First-principles data

Formula	Symmetry	Method	Result
AgGaBr₄	No. 63	LDA	calculated band-gap energy 2.26 eV
Si2GeO6	C222	SevenNet-l3i5+D3(BJ) (machine-learned potential)	volume per atom 14.7 Å³/atom